DFT results

[PET-OMAD-S (machine-learned potential)] AgScGeS4 (space group I-4), on the lattice of AgAlGeS4: frequency of the lowest Γ-point optical mode (negative values denote imaginary frequencies) = 46.93 cm-1
[HSE06 hybrid DFT] BaSrMgP2 (space group Cmc21): frequency of the lowest Γ-point optical mode (negative values denote imaginary frequencies) = 64.65 cm-1
[r²SCAN+D3(BJ)] ordered HfS0.25Se1.75 (space group P3m1, #156): frequency of the lowest Γ-point optical mode (negative values denote imaginary frequencies) = 14.39 cm-1
[HSE06 hybrid DFT] B19 VPt: frequency of the lowest Γ-point optical mode (negative values denote imaginary frequencies) = -42.66 cm-1